Simulation summary

Compound & Symmetry & System & Method & Remark & Surface energy [J/m²] \\
\hline
Ca2Au2Pb & P4/mbm & (100) surface, 4.0 Å film & PBEsol+D3(BJ) & doubtful: it includes the strain energy of another functional's geometry & 1.32 \\